Simulation summary

As₄Au₃La₃ (I4̄3d, No. 220)
functional: a learned potential, quasi-harmonic to first order, on a structure that the potential relaxed and DFT didn't
α_c (300 K, MLIP): 12.2 10⁻⁶/K

As₆Pd₂₀Pm₃ (Fm3̄m, No. 225)
functional: a learned potential, quasi-harmonic to first order, on a structure that the potential relaxed and DFT didn't
α_c (300 K, MLIP): 12.9 10⁻⁶/K

NaNd4Ga6Al6 (Im-3m)
functional: a learned potential, quasi-harmonic to first order, on a structure that the potential relaxed and DFT didn't
α_c (300 K, MLIP): 15.8 10⁻⁶/K

Al₃Hf₂TaTi (P6mm, No. 183)
functional: a learned potential, quasi-harmonic to first order, on a structure that the potential relaxed and DFT didn't
α_c (300 K, MLIP): 8.6 10⁻⁶/K